Within PBEsol+SOC, Ca2PoTe [#123] is found to have an energy of mixing from CaPo and CaTe in the Fm-3m structure of 7.362 meV/atom. Within MS-B86bl, Sc4As3Te [#65] is found to have a volume of 22.0 Å³ per atom.